Calculated properties

LC-ωPBE-D3(BJ)/SMD//B3LYP-D4 gives H$_{3}$PO$_{4}$-driven scission of the Ge–O bond of Ge(GeH$_{3}$)$_{2}$(OH)–OGeH$_{3}$, a cluster model of native germanium oxide, in aqueous solution (3 extra explicit H2O, [etchant] = 1 M, associative pathway) (remark: this method missed its lab check) a Gibbs free energy barrier at 25 °C (largest rise from the reactants or any preceding minimum) of 34.7 kJ mol⁻¹ and a log10 of the reaction rate per bond in 1/s from the Eyring equation at 25 °C with 1 M etchant of 6.7.
DLPNO-CCSD(T)/CBS//B3LYP-D4 plus ωB97M-V/SMD solvation predicts that the aqueous oxidation of the Ge-Si bond of GeH2F-SiH3 (a cluster model of SiGe) by HO2⁻ (3 further explicit waters, etchant at 1 mol/L, an alternative to the lowest path found, multistep oxidation) (remark: this method missed its lab check; rough, as a constrained structure stands in for a saddle; the vibrations don't confirm a saddle; ωB97M-V's barriers for Ge and SiGe are far above those from measured etch rates) has a Gibbs free energy barrier at 25 °C (largest rise from the reactants or any preceding minimum) of 34.9 kJ mol⁻¹.